Simulation summary

## KNaTaNbO6 [Pmmm]
HSE06 results
remark: doubtful: the cell and its end members may not have kept one structure
alloy formation enthalpy from the P4/mmm parent compounds KNaNb2O6 and KNaTa2O6: 0.282 meV atom⁻¹